r2SCAN gives rhombohedral Hf<sub>2</sub>O<sub>6</sub>SrZn [R-3] a volume of 13.1 Å³ per atom. r²SCANh gives triclinic As<sub>31</sub>Ge<sub>8</sub>Si<sub>8</sub>TlZn<sub>16</sub> [P1] a volume of 22.1 Å³ per atom. r²SCAN, with faces that a learned potential relaxed and DFT didn't gives rhombohedral B<sub>2</sub>O<sub>3</sub> (boron oxide) [R-3c] an E<sub>form</sub> of a 5 nm particle from MLFF-relaxed slabs not re-relaxed in DFT of -2.479 eV atom⁻¹. r2SCAN gives trigonal CaGa<sub>2</sub>Mg<sub>3</sub>Pt<sub>2</sub> [P3m1] a shear elastic modulus of 38.9 GPa and an elastic modulus (E) of 97.7 GPa. r2SCAN gives Ta2RuAu [P4/mmm] a mass density of 16.49 g/cm3, an energy above the convex hull of competing phases of 124 meV/atom, a cohesive energy E<sub>c</sub> of 6.57 eV atom⁻¹ and a DOS(E<sub>F</sub>) of 0.95 per eV per atom. HSE06 gives monoclinic AlGaO<sub>6</sub>Tb<sub>2</sub> [P2<sub>1</sub>/c] (remark: 4f moments left out) a magnetic moment of 0.00 Bohr magnetons per atom. r2SCAN predicts that tetragonal Lu<sub>2</sub>N<sub>8</sub>Sc<sub>4</sub>W [P-4m2] has a K<sub>0</sub> of 170 GPa. r2SCAN predicts that tetragonal HfKN<sub>5</sub>OSr<sub>2</sub>Ti<sub>2</sub> [P4/nmm] has a ΔE<sub>f</sub> of -1.80 eV atom⁻¹. r²SCAN+rVV10 gives the (010) surface of WSi7Se8S7F [P1] (remark: may be polar) an E<sub>surf</sub> of 0.70 J/m^2. r2SCAN gives triclinic BiNaO<sub>5</sub>Si [P-1] a volume of 12.8 Å³ per atom. r²SCAN+rVV10 gives tetragonal Hf<sub>2</sub>O<sub>6</sub>Pb [P4<sub>2</sub>/mnm] a magnetic moment of 0.00 Bohr magnetons per atom. r2SCAN predicts that CdZnHf4N3 [P63mc] has a volume of 14.4 Å³ per atom. r2SCAN gives orthorhombic BaLaPd<sub>4</sub>Ra<sub>2</sub> [Pmm2] an elongation of the crystal's equilibrium form of 1.05, a Wulff shape flatness of 1.29, a relative area of the most exposed facet family in the Wulff construction of 29 %, a weighted surface energy of the Wulff shape of 0.52 J/m^2, a formation energy of a 5 nm nanoparticle of -0.421 eV atom⁻¹ and a sphericity of the equilibrium crystal shape of 0.92. HSE06, as a correction to r²SCAN+rVV10 predicts that the (101) surface of tetragonal AgF<sub>8</sub>Pb<sub>3</sub> [P4/mbm] (remark: edges about 0.3 eV deeper on a face of like energy) has an IP_HSE06 of 7.24 eV and a depth of the HSE06 conduction band edge below the vacuum level at the most stable surface of 4.58 eV. r2SCAN predicts that triclinic O<sub>49</sub>W<sub>16</sub> [P1] has a ΔE<sub>f</sub> of -2.25 eV atom⁻¹. HSE06 predicts that rhombohedral ordered GeSe<sub>0.5</sub>S<sub>0.5</sub> [R3m] has a ΔE<sub>f</sub> of -0.16 eV atom⁻¹.